First-principles data

clean W(110) surface, reaction Si2Cl6 → Si(SiCl3)Cl2* + Cl* at a full inhibitor layer of aniline (bound by aniline → C6H6N* + ½ H2; 2.7 per nm²), less one molecule per cell,, 1.48 nm² of surface per supercell
functional: r²SCAN+rVV10
remark: other bonds change too
partial charge of the reacting Si atom at the transition state from Bader analysis: 0.51 e
partial charge of the reacting Cl atom at the transition state from Bader analysis: -0.63 e

amorphous HfO2 surface bearing 6.7 OH groups per nm², reaction O-[C4H12NSi]* + MoO2Cl2 → O-MoOCl2(O[C4H12NSi])* at a full inhibitor layer of bis(dimethylamino)dimethylsilane (bound by SiMe2(NMe2)2 + H* → SiC4H12N* + C2H7N; 1.7 per nm²), 1.19 nm² of surface per supercell
functional: r²SCAN+rVV10
remark: an unconfirmed saddle; one patch of a glass that a learned potential made
partial charge of the reacting Si atom at the transition state from Bader analysis: 3.07 e
partial charge of the reacting Mo atom at the transition state from Bader analysis: 2.58 e